CoCu4 in C2/m, (100) surface, 10.9 Å film; SevenNet-0 (machine-learned potential); surface energy 1.50 J/m^2
CuTlSe2 in I-42d, (110) surface, 4.1 Å film; GGA-PBEsol; surface energy 0.30 J/m^2
ZnAsS in Pnma, (010) surface, 7.4 Å film; GGA-PBEsol; surface energy 0.42 J/m^2
rhombohedral Al2In3P5 (11-20) surface in #160, 8.2 Å film; PET-OMAD-S (machine-learned potential); surface energy 0.77 J/m^2
BaAgAs in P63/mmc, (11-20) surface, 11.4 Å film; DFT-LDA (remark: doubtful: it includes the strain energy of another functional's geometry); surface energy 0.89 J/m^2
orthorhombic Sn4Cu (110) surface in #68, 5.7 Å film; GGA-PBE; surface energy 0.34 J/m^2
tetragonal AuHf2 (001) surface in #139, 17.3 Å film; r2SCAN meta-GGA (remark: doubtful: it includes the strain energy of another functional's geometry); surface energy 3.01 J/m^2
monoclinic AlGa2In2P5 (010) surface in #8, 4.0 Å film; PET-OMAD-S (machine-learned potential); surface energy 0.68 J/m^2
CsCl-type cobalt aluminide (110) surface, 12.0 Å film; GGA-PBE (remark: doubtful: it includes the strain energy of another functional's geometry); surface energy 2.14 J/m^2
alpha-tin monosulfide (110) surface in #62, 5.7 Å film; PET-OMat-S (machine-learned potential); surface energy 0.39 J/m^2
lautite (CuAsS), (001) facet, 10.7 Å film; PET-MAD-S 1.6 (machine-learned potential); surface energy 1.10 J/m^2
orthorhombic VTiGe4 (110) surface in #22, 4.2 Å film; r2SCAN meta-GGA; surface energy 1.00 J/m^2